Calculated properties

Crystal & Space group & Case & Functional & Remark & Result \\
\hline
bare Si0.5Ge0.5(100), with buckled dimers (p(2×2)) & - & C atom (in C2H6N; bonded to 3 H and N; one of 2 alike) of reacted SiMe2(NMe2)2 (split into C4H12NSi (on Ge and Si) and C2H6N (on Si)), coverage 0.82 per nm² & r²SCAN ΔSCF on r²SCAN+rVV10 geometries & not checked against measurements; one random arrangement of the alloy; other products may be lower & core-level C 1s binding-energy shift (relative to C bonded to 3 H and N in gaseous SiMe2(NMe2)2) -0.64 eV; initial-state part of the C 1s shift (relative to C bonded to 3 H and N in gaseous SiMe2(NMe2)2) 1.12 eV; final-state (screening) part of the C 1s shift (relative to C bonded to 3 H and N in gaseous SiMe2(NMe2)2) -1.76 eV \\
zinc-blende GaAs & F$\bar{4}$3m & As-site vacancy, spin magnetic moments of 1 and 0 μB in charge states 0 and -1, respectively & HISS + one-dimensional multiphonon theory with HSE06 coupling & one charge is never the lowest (negative U); one vibration describes it poorly; such values missed their lab check badly, and real capture can be far faster & direct multiphonon capture cross-section at 300 K (electron capture at charge 0) 4.9e-14 cm² \\
H$_2$PO$_4$⁻-mediated hydrolysis of the Si–O linkage in the SiO$_2$ model compound Si(OSiH$_3$)(OH)$_2$-OSiH$_3$ under aqueous conditions & - & explicit solvation by 3 further H2O, 1 mol dm⁻³ etchant, by an associative mechanism & ωB97M-V/SMD//B3LYP-D4 & this method missed its lab check & electronic energy of the product complex relative to the separated reactants -38.5 kJ/mol \\
the aqueous cleavage of the Si-O bond of SiF-O at a corner of the cage Si4O6, whose other corners bear H (a cluster model of SiO2) by acid hydrolysis with H3O⁺ & - & 3 further explicit waters, etchant at 1 mol/L, a second alternative to the lowest path found, associative path & LC-ωPBE-D3(BJ)/SMD//B3LYP-D4 & this method missed its lab check; probably too high, as the hydronium must stay beside the bond & Gibbs energy barrier at 25 °C (largest rise from the reactants or any minimum reached first) 65.7 kJ/mol \\
Ir(111), with a quarter layer of O in fcc hollows (2×2) & - & intact adsorbed hexafluorobutadiene, coverage 0.98 per nm² & r²SCAN on r²SCAN+rVV10 geometries & at best metastable, as a reacted form is lower; a bond of the surface opens & work function with the adsorbate 6.28 eV \\
non-crystalline In–Ga–Zn oxide with [In]:[Ga]:[Zn] = 3:1:1 & - & Zn atom (bonded to 4 O; 2.74 Å from the defect) at an O vacancy (charge +2; the missing O was bonded to 1 In and 3 Zn; nearest metals Zn at 2.2 Å, Zn at 2.6 Å, In at 2.7 Å, Zn at 2.7 Å and Zn at 3.3 Å) & HSE06 on r²SCAN geometries & such values missed their lab check; a learned potential made the glass & quadrupole coupling C_Q of ⁶⁷Zn 25.9 MHz \\
one adsorbed W atom on an Au(111) substrate & - & - & r²SCAN+rVV10 & this method missed its lab check on metal adatoms; one such structure, met by chance & adsorption energy from the free atom, once it has entered or rearranged the surface -4.748 eV \\
oxygen vacancy (V_O) in low-density amorphous InGaZnO$_4$ (ρ = 5.24 g/cm³) & - & realization no. 2 of the 168-atom cell & HSE06 (relaxed in HSE06) & a learned potential made the glass; not checked against measurements; the RPA puts such levels lower in energy & transition level below conduction band (+2/0, between each charge's most stable site) 0.14 eV \\
gas-phase reaction Cu(iPr-amd) → Cu + iPr-amd & - & iPr-amd: N,N'-diisopropylacetamidinato & r²SCAN-D4//PBE0-D3(BJ) & not checked against measurements & bond dissociation enthalpy at 298 K 259.9 kJ/mol \\
substitutional point defect Mo_B in an unsupported h-BN monolayer & - & - & r²SCAN+rVV10 & depends on the cell's size; not checked against measurements & formation energy when neutral (from bcc Mo and α-B) 6.75 eV \\
AlH$_2$(CH$_3$)* on γ-TiAl(110) with Al termination & - & - & r²SCAN+rVV10//rev-vdW-DF2 & the same calculation in rev-vdW-DF2 missed its lab check; the slab's lower magnetic state isn't used & adsorption energy (negative if bound) -2.29 eV; formation energy (against Al(s), CH4(g) and H2(g)) -0.54 eV \\
cubic Sc$_2$O$_3$ & Ia$\bar{3}$ & Ga at the Sc position, site 8a, first shell 6 × O at 2.12 Å on average, in the dopant's best-case growth limit, with Ga at -3.57 eV and Sc at -8.01 eV versus their elemental reference phases & r²SCAN with HSE06 band edges & not checked against measurements & formation energy with Fermi level at valence band top (charge -1) 6.34 eV \\
gas-phase ion-pair formation e⁻ + Ni(NMe2) → Ni⁺ + NMe2⁻ + e⁻ & - & - & B2GP-PLYP-D3(BJ)//ωB97X-D3(BJ) & not checked against measurements; the double hybrid and the other functionals disagree; spin-contaminated; an electronic state is unsure & thermochemical threshold energy at 0 K 8.51 eV \\
decomposition SiClF$_3$* → SiF$_3$* + Cl* over Ni-terminated δ-Ni$_2$Si(100), indexed with b < a < c & - & - & harmonic transition-state theory on RPBE//rev-vdW-DF2 & the reactant is unbound in this method, so this means little & log10 of the forward rate constant in s⁻¹ (200 °C) 6.8; log10 of the forward rate constant in s⁻¹ (300 °C) 7.7; log10 of the forward rate constant in s⁻¹ (400 °C) 8.4 \\
Cu(111): cyclo[CH$_2$CH$_2$CH$_2$CH$_2$CH$_2$CH$_2$CH$_2$CH$_2$]* → cyclo[CH$_2$CH$_2$CH$_2$CH$_2$CH$_2$CH$_2$CH$_2$CH]* + H* & - & - & RPBE//rev-vdW-DF2 & the reactant is unbound in this method, so this means little & activation barrier from the adsorbed reactant 1.84 eV \\
the aqueous oxidation of the Ga-As bond of GaCl2(H2O)-AsH2 (a cluster model of GaAs) by H2O2 & - & 3 further explicit waters, etchant at 1 mol/L, multistep oxidation & ωB97M-V/C-PCM//B3LYP-D4 & this method missed its lab check; probably too high, as this functional overestimates saddles with a long O-O bond; includes the metal's uptake of water; the metal may hold too few waters & Gibbs energy of the first transition state relative to the separated reactants (As-O forms, O-O breaks and 3 H transfers, 25 °C) 101.0 kJ/mol \\
gas-phase dissociative ionization e⁻ + Hacac → CH3C(O)CHC(CH2)OH⁺ (rearranged) + H + 2 e⁻ & - & parent molecule: acetylacetone (enol) & ωB97M-V//ωB97X-D3(BJ) & - & thermochemical threshold energy at 0 K 12.27 eV \\
SnO2 (P42/mnm) with Ta on 6.25% of the Sn sites (1.7×10²¹ cm⁻³) & - & periodic array of neutral dopants, at the undoped r2SCAN lattice & r2SCAN meta-GGA & the same calculation in HSE06 missed its lab check & change from spin-orbit coupling in the optical effective mass (undoped host with as many electrons in rigid bands) 0.0 % \\
(001)-oriented ferroelectric KNbO$_3$ film (P4mm) sandwiched between short-circuited TiC(001) electrodes & - & 16 cation planes thick, ending in NbO2 below and KO above, rock-salt TiC strained to fit the film, abrupt single-domain model, polarized away from the top interface, planes counted from the interface that the polarization points away from & r²SCAN+rVV10 & not checked against measurements; the electrode is strained by up to 8.1% & mean cation Bader charge in cation plane 1 0.80 e; mean cation Bader charge in cation plane 2 2.86 e; mean cation Bader charge in cation plane 3 0.83 e; mean cation Bader charge in cation plane 4 2.87 e; mean cation Bader charge in cation plane 5 0.83 e; mean cation Bader charge in cation plane 6 2.87 e \\
atomic H adsorbed on TiN(111), with a full layer of O in the places of the next N & - & 1.08 adsorbates per nm² & rev-vdW-DF2 & an idealized termination & shortest bond from adsorbate H to surface O 0.97 Å \\
bare Mo(110) & - & N atom (bonded to 3 C, and to Mo of the surface; one of 2 alike) of intact adsorbed 1,3-dimethylimidazol-2-ylidene, coverage 0.89 per nm² & PBEsol ΔSCF on r²SCAN+rVV10 geometries & not checked against measurements & core-level N 1s binding-energy shift (relative to N bonded to 3 C in gaseous IMe, after adding the adsorbate-free surface's work function) -0.96 eV \\
rutile GeO$_2$ & P4$_2$/mnm & F at the O position, defects of charge +1 at 1×10²⁰ cm⁻³, no scattering by free electrons or holes, mean over crystal directions & HSE06 (partly with r²SCAN force constants) + T-matrix and Boltzmann transport & the same calculation in r2SCAN missed its lab check on dopants that give free carriers; the defect's scattering is probably a little low & lattice thermal conductivity at 300 K (with only the defect's force-constant change) 48.3 W/(m K) \\
δ-ZnCl2(100) & - & reaction Zn* + CH3CN(g) → Zn(CH3CN)* at a top Zn atom (originally bonded to 4 Cl), 1.82 nm² cell & rev-vdW-DF2//r²SCAN+rVV10 & not checked against measurements & reaction energy of the ligand's uptake -0.41 eV \\
Al on In's site with added H near the interface of amorphous HfO2 on amorphous In3GaZn2O8 & - & 1.5 Å into the amorphous In3GaZn2O8 from interface 1 & HSE06 hybrid DFT & one site in one model; the glass itself may hold the carrier; the passivant doesn't stay bonded at the defect; includes a wider rearrangement of the stack; its depth differs with its charge; this method missed its lab check & transition level above valence band of amorphous In3GaZn2O8 (+3/+1) 0.30 eV \\
N-MoO$_2$Br* on amorphous Si$_3$N$_4$ (4.3 NH$_2$ nm⁻², 4.3 NH nm⁻²) formed from MoO$_2$Br$_2$ and N-H* by HBr elimination & - & reaction MoO2Br* + H2 → MoHOBr(OH)*, cell footprint 1.16 nm² & HSE06-D3(BJ)//r²SCAN+rVV10 & not checked against measurements; a lower path may exist; its edge-sharing tetrahedra may be unusually reactive; one patch of a glass that a learned potential made; the precursor's own reaction is doubtful; the slab has a lower form & activation barrier (from the adsorbed state) 2.08 eV; transition-state energy (relative to the separated reactants) 1.95 eV \\
W$_2$N & I4$_1$/amd & Cu in an interstitial position & PBEsol on r²SCAN geometries & not checked against measurements; the host's order may not be its lowest; it pushes an atom of N off its site & solution energy (against bulk Cu) 4.09 eV \\
CH$_2$C(N)NH$_2$ adsorbed on the Ni/Si-terminated NiSi(111) surface & - & - & optB88-vdW//rev-vdW-DF2 & the same calculation in rev-vdW-DF2 missed its lab check & formation energy (against CH4(g), NH3(g) and H2(g)) 1.14 eV \\
freestanding WSe$_2$ monolayer with adsorbed CF$_2$ & - & undissociated, 0.66 molecules/nm² & r²SCAN+rVV10 & - & net Bader charge on the adsorbate -0.04 e; vacuum level shift on adsorption -0.04 eV \\
GaN(10$\bar{1}$0)-supported Ag_4 cluster (bare support) & - & lowest-energy 3D or upright configuration & r²SCAN+rVV10 & - & shortest Ag-Ag distance within the cluster 2.59 Å; shortest distance to a surface N atom 2.16 Å; net Bader charge on the cluster 0.20 e; net Hirshfeld spin moment on the cluster 0.0 μB; adhesion energy against the free cluster frozen in this shape (positive if bound) 4.19 eV \\
clean Si(111)-2×2 with adatoms & - & band of the wag of SiH2 bonded to C and Si (mixed with the rock of CH3 bonded to Si; Si-C stretch of CH3 bonded to Si; one mode per cell) at the reacting site after the step SiH3CH3(g) → SiH2CH3* + H* (at an adatom and the nearest rest atom (bare Si and bare Si)), cell covering 1.5 square nanometres & rev-vdW-DF2 & the product may have lower forms & harmonic wavenumber 653 cm-1 \\
amorphous SiO$_2$ bearing 4.1 OH groups per square nanometer & - & Cl atom (bonded to Al; accepting an H bond from O; one of 2 alike) of intact adsorbed AlMeCl2, adsorbate coverage of 0.69 per nm² & PBEsol ΔSCF on r²SCAN+rVV10 geometries & not checked against measurements; one small patch, and a learned potential made the glass; the surface is metastable, as it has a lower form & core-level Cl 2p3/2 binding-energy shift (relative to Cl bonded to Al in gaseous AlMeCl2) -1.06 eV \\
wurtzite GaN with La on 8.33% of the cation sites & - & (0001) film at +3% biaxial strain, one quasi-random Ga44La4N48 cell, single domain & DFT (PBEsol) & the same calculation in r2SCAN+rVV10 missed its lab check & piezoelectric constant d33,f of a clamped film (along its normal) 4.68 pm/V \\